GaCrF5 (space group Immm) by r2SCAN+U => cell volume per atom 12.8 Å^3/atom
Ti4Ge2CN (space group P-3m1) by r²SCAN => Im ε_inter at ħω = 0.5 eV 44, Im ε_inter at ħω = 0.75 eV 35, Im ε_inter at ħω = 1 eV 34, Im ε_inter at ħω = 1.25 eV 21, Im ε_inter at ħω = 1.5 eV 18, Im ε_inter at ħω = 2 eV 18
TaVMo (space group P4/nmm) by r²SCAN => ħω_p 6.17 eV, root-mean-square Fermi velocity 4.72 ×10⁵ m/s, product of electrical resistivity ρ and carrier mean free path λ 6.77 ×10⁻¹⁶ Ω m², minimum unscreened plasma frequency 4.42 eV, max. plasma freq. 6.87 eV, best-axis ρλ 5.40 ×10⁻¹⁶ Ω m²
Y2SnSi (space group P2_1/m) by r²SCAN => formation enthalpy -0.83 eV/atom